Task: estimate the HSE06 result for the (100) surface of Cs3ReO4 in I-42m (10.1 Å film).
Answer: E_vac − E_VBM 3.57 eV

Task: estimate the r2SCAN result for a (010) slab of Cu2ZnSiS3Te in #8 (3.8 Å thick film).
Answer: E_vac − E_VBM 5.66 eV

Task: estimate the r2SCAN result for a (001) slab of sodium bifluoride in #58 (10.3 Å thick film).
Answer: E_vac − E_VBM 8.58 eV

Q: What does HSE06@PBE give for a (100) slab of TeSe5 in #5 (21.1 Å thick film)?
A: The E_vac − E_VBM is 5.74 eV.